Calculated properties

According to TASK, CdMg2Cl6 (C2/m, #12) has a calculated minimum direct energy gap of 6.252 eV.
At the r2SCAN level, K2NaNF6 (Fm-3m) shows a calculated minimum direct energy gap of 3.319 eV.